r²SCAN+rVV10 run on RbY2AgS4 (space group Cmcm) finished: Vzz(Rb) = 1.31 ×10²¹ V/m², electric field gradient asymmetry η at the rubidium nucleus = 0.66, magnitude of e²qQ/h at the Rb site = 4.23 MHz, highest nuclear quadrupole resonance frequency of rubidium = 2.27 MHz, Vzz(Ag) = -4.05 ×10²¹ V/m², electric field gradient asymmetry η at the silver nucleus = 0.62
r²SCAN+rVV10 run on Br4Cs2GeI2 (space group I4/mmm) finished: Vzz(Cs) = 1.05 ×10²¹ V/m², electric field gradient asymmetry η at the cesium nucleus = 0.00, magnitude of e²qQ/h at the Cs site = 0.087 MHz, highest nuclear quadrupole resonance frequency of cesium = 0.019 MHz, Vzz(Ge) = -1.71 ×10²¹ V/m², electric field gradient asymmetry η at the germanium nucleus = 0.00